Within r2SCAN meta-GGA, orthorhombic Sn₂RuMg in Cmcm, No. 63 is found to have a V_zz at the Mg nucleus of -2.18 ×10²¹ V/m², a η_Q(Mg) of 0.63, a magnitude of the Mg quadrupole coupling constant of 10.5 MHz, a highest zero-field quadrupole resonance frequency of the Mg nuclei of 2.95 MHz, a V_zz at the Ru nucleus of 7.77 ×10²¹ V/m² and a η_Q(Ru) of 0.11.

Within r2SCAN meta-GGA, TiTa2AlC2 in P63/mmc is found to have a ratio of absorption cross-section to particle volume for a small sphere suspended in water at wavelengths of 400 to 700 nm of 11 μm²/μm³ and a ratio of absorption cross-section to particle volume for a small sphere suspended in water at wavelengths of 700 to 1350 nm of 4.8 μm²/μm³.

Within r2SCAN meta-GGA, orthorhombic HfPdBaSe₃ in Cmcm, No. 63 is found to have an effective mass of holes in the a direction of 0.26 m₀, an effective mass of holes in the c direction of 0.88 m₀ and an effective hole mass parallel to b of 49 m₀.

tetragonal Pd₄NiSr₂As₃ in P4̄m2, No. 115 was studied in r2SCAN meta-GGA, where its ω_p equals 3.35 eV, its rms band velocity at the Fermi level equals 3.83 ×10⁵ m/s, its ρ_0 × λ equals 18.0 ×10⁻¹⁶ Ω m², its ω_p,min equals 2.26 eV, its largest principal plasma frequency equals 3.77 eV and its resistivity–mean free path product along the best axis equals 14.7 ×10⁻¹⁶ Ω m².

Within r2SCAN meta-GGA, tetragonal In₄AuPt in P4/mmm, No. 123 is found to have a mean Pt Bader volume of 25.8 Å³, a mean Au Bader volume of 26.5 Å³ and a mean In Bader volume of 20.9 Å³.

monoclinic CoNiAgF₆ in C2/c, No. 15 was studied in r2SCAN+U, where its energy offset ΔE to the next same-spin valence band equals 0.00 eV.

Within HSE06 hybrid DFT, Tl2Np2O7 in C2/m is found to have a theoretical VBM–CBM gap of 2.7 eV.

Within r2SCAN meta-GGA, Sc2O(TeO3)2 in C2/c is found to have an energy above the convex hull of 80 meV atom⁻¹, a cohesive energy per atom of 5.24 eV atom⁻¹, a calculated density of 4.53 g/cc and a ΔH_f (incl. SOC) of -2.274 eV atom⁻¹.

Within r2SCAN meta-GGA, trigonal In₂Ti₃HfC₂ in P3m1, No. 156 is found to have a D(E_F) of 0.27 per eV per atom.

Within r2SCAN+rVV10, trigonal KRb₂As₂Cl₉ in P321, No. 150 is found to have a shortest As–Cl distance of 2.34 angstrom, a shortest K–Cl distance of 3.33 angstrom and a shortest Rb–Cl distance of 3.48 angstrom.

Within r2SCAN meta-GGA, NiPdSb in P4/nmm is found to have a V_zz at the Ni nucleus of 0.90 ×10²¹ V/m², a η_Q(Ni) of 0.00, a magnitude of the Ni quadrupole coupling constant of 3.54 MHz, a highest zero-field quadrupole resonance frequency of the Ni nuclei of 1.77 MHz, a V_zz at the Pd nucleus of -2.01 ×10²¹ V/m² and a η_Q(Pd) of 0.00.

tetragonal IrFe₄ in I4/m, No. 87 was studied in r2SCAN meta-GGA, where its real part ε_1 of the complex permittivity for 633 nm light equals -2.1 and its absorptive part ε_2 of the complex permittivity for 633 nm light equals 22.

orthorhombic RuMgB₂ in Pnma, No. 62 was studied in r2SCAN meta-GGA, where its ⟨ε_2^inter⟩ (800–2500 nm) equals 43.

tetragonal Pd₉Fe₂Ta in P4/mmm, No. 123 was studied in r2SCAN meta-GGA, where its mean net atomic charge of Ta from Bader analysis equals 1.65 e, its mean net atomic charge of Fe from Bader analysis equals 0.83 e and its mean net atomic charge of Pd from Bader analysis equals -0.37 e.

tetragonal Sn₈MgCa₂ in P4/mmm, No. 123 was studied in r2SCAN meta-GGA, where its V_zz at the Ca nucleus equals 0.40 ×10²¹ V/m², its η_Q(Ca) equals 0.00, its magnitude of the Ca quadrupole coupling constant equals 0.397 MHz, its highest zero-field quadrupole resonance frequency of the Ca nuclei equals 0.085 MHz, its V_zz at the Mg nucleus equals -0.18 ×10²¹ V/m² and its η_Q(Mg) equals 0.00.

Within r2SCAN+SOC, orthorhombic SnGeTe₂ in Pnma, No. 62 is found to have a SOC-induced valence-band spin splitting of 0.00 meV, a coefficient α of the SOC-induced valence-band spin splitting of 0.00 eV Å, a conduction band spin-splitting energy of 0.00 meV and a linear spin-splitting coefficient of the conduction band of 0.00 eV Å.

triclinic V₇Sb₃O₂₄ in P1, No. 1 was studied in r2SCAN+U, where its n(O 2p) per atom summed over filled states equals 4.9 and its occupied O 2p band center relative to the valence band maximum equals -3.86 eV.

Within r2SCAN meta-GGA, BaAl2 in Imma is found to have a real part ε_1 of the complex permittivity for 633 nm light of 5.0 and an absorptive part ε_2 of the complex permittivity for 633 nm light of 27.

Within r2SCAN meta-GGA, tetragonal AlIr₅Nb₄ in P4/mmm, No. 123 (remark: metallic, and in good metals electrons carry most of the heat) is found to have a bulk-to-shear modulus ratio of 2.24, a longitudinal wave velocity of 5.43 km s⁻¹, a transverse sound velocity of 2.87 km s⁻¹, an average sound velocity of 3.21 km s⁻¹, a T_D of 384 K and a minimal lattice thermal conductivity (k_min) of 1.0 W/(m·K).

triclinic V₃S₅ in P1̄, No. 2 was studied in r2SCAN meta-GGA, where its net magnetic moment μ equals 0.6 μB/atom.

Within r2SCAN meta-GGA, CaMg3 in P63/mmc is found to have a R(450 nm) of 76 %, a R(550 nm) of 82 %, a R(633 nm) of 82 % and a R(650 nm) of 82 %.

Within r2SCAN meta-GGA, rhombohedral RhKO₂ in R3̄m, No. 166 is found to have a theoretical direct band gap of 2.07 eV.

Within r2SCAN+rVV10, monoclinic C₁₄H₁₂CuN₄O₄ in P2₁/c, No. 14 is found to have a modulus of rigidity (G) of 9.2 GPa, a Young's modulus of 24.0 GPa, a transverse contraction ratio of 0.30, a calculated density of 1.82 g/cc, a bulk modulus of elasticity of 15.6 GPa and a universal anisotropy index A^U of 10.

tetragonal Al₈Pd₄La in I4/mmm, No. 139 was studied in r2SCAN meta-GGA, where its V/N equals 16 Å³ per atom.